Calculated properties

r²SCAN+U run on Cu2Ta4O11 [No. 19] finished: shear modulus G = 44 GPa, modulus of elasticity = 123 GPa
r²SCAN run on BaNb3S6 [No. 189] finished: shear modulus G = 34 GPa, modulus of elasticity = 86 GPa
r²SCAN+rVV10 run on Mg2Cd2Te3Se [No. 5] finished: shear modulus G = 14 GPa, modulus of elasticity = 38 GPa
r²SCAN run on CaBeGe [P-6m2] finished: shear modulus G = 51 GPa, modulus of elasticity = 120 GPa
r²SCAN+U run on Cu2HgO4 [No. 88] finished: shear modulus G = 43 GPa, modulus of elasticity = 118 GPa
r²SCAN run on G-phase Ti6Ni16Si7 finished: shear modulus G = 116 GPa, modulus of elasticity = 295 GPa
PBEsol run on VReOs6 [P-6m2] finished: shear modulus G = 236 GPa, modulus of elasticity = 591 GPa
r²SCAN run on Cu2GaAlSe4 [No. 7] finished: shear modulus G = 31 GPa, modulus of elasticity = 82 GPa
r²SCAN+rVV10 run on BiRhSe [Pbca] finished: shear modulus G = 59 GPa, modulus of elasticity = 152 GPa
r²SCAN run on CuSe [No. 164] finished: shear modulus G = 23 GPa, modulus of elasticity = 64 GPa
r²SCAN run on V3P2S [No. 194] finished: shear modulus G = 106 GPa, modulus of elasticity = 238 GPa
r²SCAN+rVV10 run on Hg2ZnIn6P5S4 [I-4m2] finished: shear modulus G = 18 GPa, modulus of elasticity = 50 GPa
r²SCAN run on NbMoN [No. 109] finished: shear modulus G = 154 GPa, modulus of elasticity = 390 GPa
r²SCAN+rVV10 run on TlGaO2 [No. 5] finished: shear modulus G = 21 GPa, modulus of elasticity = 57 GPa
r²SCAN run on CdZnSb4 [No. 76] finished: shear modulus G = 20 GPa, modulus of elasticity = 52 GPa
PBEsol run on CaZn2Si4As6 [No. 149] finished: shear modulus G = 27 GPa, modulus of elasticity = 73 GPa
r²SCAN run on wurtzite BeTe finished: shear modulus G = 42 GPa, modulus of elasticity = 103 GPa
r²SCAN+rVV10 run on Sc13Os3Te8 [No. 118] finished: shear modulus G = 40 GPa, modulus of elasticity = 101 GPa
r²SCAN run on Sr3YO4 [No. 139] finished: shear modulus G = 67 GPa, modulus of elasticity = 167 GPa
r²SCAN+D4 run on W2Si3As3SeS3 [R3] finished: shear modulus G = 21 GPa, modulus of elasticity = 53 GPa
r²SCAN+rVV10 run on SnBi3As6 [R3m] finished: shear modulus G = 18 GPa, modulus of elasticity = 47 GPa
r²SCAN run on K3SrTe [No. 129] finished: shear modulus G = 4 GPa, modulus of elasticity = 11 GPa
r²SCAN run on LiGeBS4 [I-4] finished: shear modulus G = 26 GPa, modulus of elasticity = 66 GPa
r²SCAN+U run on Mn5SiO12 [No. 65] finished: shear modulus G = 138 GPa, modulus of elasticity = 351 GPa